Simulation summary

crystal & space group & case & functional & average volume per atom [Å3/atom] \\
\hline
Pt₄Si₃Ge & Pm, no. 6 & uniaxial strain ε = -2% along [001] & HISS+SOC & 15 \\
Bi₂Sb₂SeTe₅ & C2/m, no. 12 & - & SevenNet-0+D3(BJ) (machine-learned potential) & 32 \\